| Crystal | Method | Remark | Result |
|---|---|---|---|
| amorphous La59Si41 oxide | r2SCAN+rVV10 | a learned potential made the glass; this method failed its lab check; its conductivities tend to be low | Allen-Feldman thermal conductivity at 600 K 0.720 W/m-K |
| glassy Zr-Hf-O (cation ratio Zr:Hf = 66:34) | r2SCAN+rVV10 | a learned potential made the glass; this method failed its lab check; its conductivities tend to be low | Allen-Feldman thermal conductivity at 100 K 0.455 W/m-K; Allen-Feldman thermal conductivity at 150 K 0.648 W/m-K; Allen-Feldman thermal conductivity at 200 K 0.790 W/m-K; Allen-Feldman thermal conductivity at 250 K 0.890 W/m-K; Allen-Feldman thermal conductivity at 400 K 1.05 W/m-K; Allen-Feldman thermal conductivity at 500 K 1.09 W/m-K |